First-principles data

At the MACE-MPA-0 (machine-learned potential) level, MoTaW₂P₄ (P6̄m2, #187) shows an E_f of -0.6 eV atom⁻¹.
According to DFT (PBEsol), NbTaLi₂S₆ (R3̄, #148) has an E_f of -1.0 eV atom⁻¹.